1. PdNi2Ge2 (P1, #1), In_Pd (12-fold site), 1-in-6 replacement: PBEsol substitution energy 1.67 eV
2. Sn3SiO8 (P3): WC (remark: doubtful: it includes the strain energy of another functional's geometry) formation energy -1.61 eV/atom
3. hexagonal perovskite Ba5Nb4O15, Li_Nb (3-fold site), 1-in-4 replacement: r²SCAN+rVV10 net spin moment of the cell 2 μB, largest spin moment on one atom 0.606 μB
4. VPt8 (I4/mmm, #139), (110) surface, thickness t = 17.6 Å: WC work function 5.27 eV
5. ordered GaTe0.25S0.75 (Cm, #8): rVV10 mean electron effective mass 0.14 m_e
6. trigonal GST-147, Si_Sb (site 1 of 2), 1-in-16 replacement: LDA (remark: doubtful: it includes the strain energy of another functional's geometry) substitution energy 0.32 eV
7. Sr2ZnO2I2 (C2/m), Al substituting for Zn, 1 in 6: HSE06 lattice constant a 11.59 Å, lattice constant b 4.175 Å, lattice constant c 8.704 Å, mean distance from the doped site to its 2 nearest neighbours 1.720 Å, change in volume per atom 0.976 %
8. NiAs-type MgTe (P63/mmc), Si substituting for Te, 1 in 24: r²SCAN net spin moment of the cell 2 μB, largest spin moment on one atom 0.780 μB
9. Ta3W2Ru (P4/mmm, #123), (110) surface, thickness t = 9.0 Å: r²SCAN+SOC work function 4.72 eV
10. Sc6IrSb2 (P31m, #157), neutral V_Sb, 27-atom supercell, elemental reference states: r²SCAN formation energy 3.86 eV
11. CuAg3Nb4O12 (P1): HSE06 (remark: doubtful: it includes the strain energy of another functional's geometry) energy of mixing from CuNbO3 and AgNbO3 in the P21/c structure 16.16 meV/atom
12. K2LiBP2 (C2/m, #12): PBEsol hole mass (harmonic mean over directions) 0.794 m_e, shear modulus (Hill average) 12.08 GPa, Young's modulus (Hill average) 31.03 GPa, highest zone-centre vibration of the computed cell 1143 cm⁻¹, Poisson's ratio (Hill average) 0.285, longitudinal speed of sound in a polycrystal 4.678 km/s